Formula	Symmetry	System	Theory	Remark	Result
monoclinic CaV₂O₆	C2/m, No. 12	-	HSEsol	-	calculated E_gap 4.21 eV
MoSe₂	-	P-on-Se substitution in a sheet, P doping level: 12.5%	GGA-PBEsol	doubtful: the moment doesn't fit the electron count, so bands are partly filled on this k-mesh	total magnetization of the cell 0.871 Bohr magnetons; largest atomic spin magnetic moment 0.135 Bohr magnetons
trigonal Ca₉Sn₂GeO₃	P3̄m1, No. 164	-	revTPSS	doubtful: it includes the strain energy of another functional's geometry	ΔH_mix relative to Ca₃SnO (Pm3̄m) and Ca₃GeO (Pm3̄m) 2.809 meV per atom
(100) tetragonal AlB₂N₃ surface	I4̄m2, No. 119	8.1 Å thin film	GGA-PBEsol	-	E_vac − E_CBM 3.95 eV
GaAlO3	R32	neutral Al vacancy, 40-atom cell	GGA-PBEsol	-	total magnetization of the cell 3 Bohr magnetons; largest atomic spin magnetic moment 0.328 Bohr magnetons
(100) orthorhombic Li₂Mg surface	Cmcm, No. 63	9.8 Å thin film	GGA-PBE	-	D(E) averaged from about 0.4 eV below to about 0.4 eV above E_F 0.534 states/eV per atom
orthorhombic ZnGeN2	Pna21	(010) surface, 9.6 Å film	GGA-PBE	-	VBM depth below vacuum 5.97 eV
orthorhombic HfSn₂GeO₈	Cmm2, No. 35	neutral Hf-on-Sn antisite (site 2 of 2), 24-atom simulation cell	DFT-LDA	-	mean radial shift ⟨Δr⟩ of the defect's first neighbours (negative if inward) 0.002 Å; maximum change in position of a host atom 0.013 Å
(010) orthorhombic HfSiO₄ surface	Cmmm, No. 65	13.1 Å thin film	GGA-PBEsol	-	E_vac − E_CBM 5.70 eV
orthorhombic LaNi₂Pt₃	Cmmm, No. 65	-	GGA-PBE	-	ΔH_f -0.60 eV/atom
trigonal CoNi₃Ag₄Cu₈	P3m1, No. 156	-	GGA-PBEsol	-	D(E) averaged from about 0.4 eV below to about 0.4 eV above E_F 0.700 states/eV per atom; spin polarization near the Fermi level -39.07 %; largest atomic spin magnetic moment 1.689 Bohr magnetons; ΔH_mix relative to CoAgCu₂ (P3m1) and NiAgCu₂ (P3m1) 7.064 meV per atom
BiSbSeTe2	P21/m	sheet, 3 layers	PBE+D3(BJ)	-	energy of cleavage 0.42 J m-2
trigonal Pt₂Al₃	P3̄m1, No. 164	neutral vacant Al site (6-fold site), 45-atom supercell, Al-rich conditions	r²SCAN	doubtful	formation energy E_f 2.39 eV
orthorhombic ordered Zr₀.₅Ti₀.₅Si	Pmn2₁, No. 31	neutral vacant Si site (next to 2 Si, 3 Ti and 4 Zr), 32-atom supercell, referenced to the pure elements	GGA-PBE	-	formation energy E_f 2.77 eV
(0001) rhombohedral ordered Si₀.₅Sn₀.₅ surface	R3̄m, No. 166	H-passivated thin film, t = 6.9 Å	HSE06@PBE	-	VBM depth below vacuum 4.97 eV
trigonal In₂AlP₂As	P3m1, No. 156	neutral vacant As site, 24-atom simulation cell	GGA-PBE	-	mean radial shift ⟨Δr⟩ of the defect's first neighbours (negative if inward) -0.171 Å; maximum change in position of a host atom 0.429 Å